Calculations on zinc tin antimonide (space group Cm) with MACE-MPA-0 (machine-learned potential) yield a V/N of 32 Å^3/atom.
With DFT (LDA), we obtain for Zr2S4Br3Cl (space group P1) (remark: doubtful: it includes the strain energy of another functional's geometry) an E_form of -1.5 eV atom⁻¹.
With DFT-PBEsol, we obtain for Tl2Ba2O5 (space group Ima2) (remark: without LO-TO splitting) a highest optical phonon frequency at Γ of 554 cm^-1.
With DFT-HSE06, we obtain for SnMnLa2 (space group R3m) (remark: not the ground state) a calculated energy gap of 0.0 eV.